First-principles data

Si nitride Si-N bond cleavage by F⁻ (Si(NH2)3-NHSi(OH)3 cluster, water as solvent) (3 further explicit waters, etchant at 1 mol/L, associative path) was studied in r²SCAN-D4/SMD//B3LYP-D4 (remark: this method missed its lab check; the change with temperature is unreliable; ωB97M-V's Si-N barriers are far below those from measured etch rates), where its log10 of the Eyring rate per bond in s⁻¹ (80 °C, 1 mol/L of etchant) equals 4.7.

Within ωB97M-V/C-PCM//B3LYP-D4, the aqueous cleavage of the Si-Si bond of SiH(OH)2-SiH3 (a cluster model of silicon) by HF2⁻ (3 further explicit waters, etchant at 1 mol/L, associative path) (remark: this method missed its lab check; the change with temperature is unreliable) is found to have a log10 of the Eyring rate per bond in s⁻¹ (80 °C, 1 mol/L of etchant) of 3.4.

the aqueous cleavage of the Hf-O bond of Hf(OH)2F-OHf(OH)3 (a cluster model of HfO2) by OH⁻ (3 further explicit waters, etchant at 1 mol/L, hydrolysis) was studied in PBE0-D3(BJ)/SMD//B3LYP-D4 (remark: this method missed its lab check; the change with temperature is unreliable; the metal has fewer neighbors than in many solids, so may react far more easily than its film; the metal may hold too few waters; ωB97M-V's barriers on metals are below measured ones; forms with a further bridge, which can be much lower, were left out), where its log10 of the Eyring rate per bond in s⁻¹ (80 °C, 1 mol/L of etchant) equals 5.2.

the reaction of the OH⁻ anion with Si(CH<sub>3</sub>)(NH<sub>2</sub>)<sub>2</sub>–NHSiH<sub>3</sub> (model compound for SiCN) that cleaves the Si–N linkage in water (3 further explicit waters, etchant at 1 mol/L, associative path) was studied in r²SCAN-D4/SMD//B3LYP-D4 (remark: this method missed its lab check; the change with temperature is unreliable; ωB97M-V's Si-N barriers are far below those from measured etch rates), where its log10 of the Eyring rate per bond in s⁻¹ (80 °C, 1 mol/L of etchant) equals 1.7.